Calculated properties

Compound & Symmetry & Case & Theory & Remark & Result \\
\hline
beta-Si3N4 & P63/m & C on Si's site next to O on N's site, charge 0, spin 1/2, on the N site with 3 Si at a mean 1.73 Å, about Cs symmetry, nucleus: N with 1 C at 1.44 Å and 2 Si at 1.77 Å, 1.44 Å from the atom with the most spin & r2SCAN on HSE06 geometries & the sign means little, as η is near 1 & quadrupole coupling eQVzz/h of ¹⁴N -3.01 MHz \\
alpha-GaN & - & interstitial nitrogen, charge +1, spin 1, about Cs symmetry, nucleus: N with 4 Ga at 1.90 to 1.96 Å, 2.85 Å from the atom with the most spin, mean of 2 alike & DD-PBE0 on HSE06 geometries & the sign means little, as η is near 1 & quadrupole coupling eQVzz/h of ¹⁴N -0.53 MHz \\
wurtzite AlN & P6_3mc, #186 & germanium-on-nitrogen substitution, charge 0, spin 1/2, about C1 symmetry, nucleus: N with 4 Al at 1.87 to 1.89 Å, 3.13 Å from the atom with the most spin, mean of 2 alike & r2SCAN on HSE06 geometries & - & quadrupole coupling eQVzz/h of ¹⁴N -0.55 MHz; net spin on the atom (in its Voronoi cell) 0.032 electrons \\
Si2N2O & Cmc21 & vacancy of O next to a vacancy of Si, charge -3, spin 1/2, about C1 symmetry, nucleus: N with 3 Si at 1.72 to 1.74 Å, 1.74 Å from the atom with the most spin & r2SCAN on HSE06 geometries & - & quadrupole coupling eQVzz/h of ¹⁴N -2.16 MHz; net spin on the atom (in its Voronoi cell) 0.064 electrons \\